Bi6WO12 (R-3) was studied in r²SCAN (remark: without LO-TO splitting), where its highest-frequency Γ mode without LO–TO splitting equals 813 cm-1.
Ba₃CaMo₂O₉ (C2) (evaluated at temperature T = 600 K) was studied in r²SCAN+U, where its cubic anharmonic force as a percentage of the harmonic force at classical thermal displacements equals 24, its Γ_4ph as a percentage of Γ_total for heat-carrying phonons equals 17 and its wave-like tunneling share of κL in percent equals 42.
Cs2S2O6 (P63mc) was studied in r²SCAN, where its ε∞ equals 2.33, its ionic permittivity equals 3.15, its refractive index n equals 1.53, its birefringence Δn equals 0.017, its sub-bandgap reflectance equals 0.044 and its electronic polarizability αe equals 15.0 Å³ per formula unit. Measurements on Cs2S2O6 (P63mc) find a refractive index of 1.5438 (at 589 nm, along c).
RbZnBP₂O₈ (P-1) (evaluated at temperature T = 300 K) was studied in r²SCAN, where its κL ∥ a (within one 100 nm grain) equals 1.6 W/m·K, its phonon thermal conductivity in the b direction inside one 100 nm grain equals 0.94 W/m·K and its intragrain lattice thermal conductivity along c for a grain size of 100 nm equals 1.2 W/m·K.